Calculated properties

1. AsBa2GaPd6 in R-3m: r²SCAN average volume per atom 21.9 Å³/atom
2. IrPdPt in C2/m: r²SCAN reflectance at 450 nm 75 %, reflectance at 550 nm 78 %, reflectance at 633 nm 79 %, reflectance at 650 nm 79 %
3. CeTe in Pm-3m: HSE theoretical band gap Eg 0.00 eV
4. Al5CuPd4 in P4/mmm: r²SCAN ħω_p (intraband, unscreened) 6.83 eV, minimum Drude plasma frequency over polarization directions 5.70 eV, lowest plasmon energy ħω_pl 17.84 eV, localized surface plasmon resonance quality factor −ε1/ε2 at 633 nm 1.2, solar absorptivity of the opaque material 30 %, light transmittance τv of a 10 nm layer 50 %